Computed values

Ru(0001)-(1×1)-H with H in all fcc hollows, surface Ru atom (bonded to H and 9 Ru, and to C of the adsorbate; level with the adsorbate-free surface's top heavy atom) beside reacted 3-hexyne (turned into C6H11 (with H from the slab, on H and Ru)), areal coverage of 0.99 per square nanometer | PBEsol ΔSCF on r2SCAN+rVV10 geometries (remark: its lab check passed, but had no case like this; other products may be lower) | Ru 3d5/2 binding energy (referenced to the Fermi level, calibrated to one measured line): 279.78 eV | Ru 3d5/2 binding energy shift relative to the substrate peak: -0.21 eV
RuAl(110) (clean surface), surface Ru atom (bonded to 6 Al and 4 Ru, and to 2 C of the adsorbate; 0.1 Å above the adsorbate-free surface's top heavy atom; one of 2 alike) beside intact adsorbed benzotriazole, areal coverage of 1.00 per square nanometer | RPBE ΔSCF on r2SCAN+rVV10 geometries (remark: its lab check passed, but had no case like this; its calibration, in a metal, may not carry over) | Ru 3d5/2 binding energy (referenced to the Fermi level, calibrated to one measured line): 278.97 eV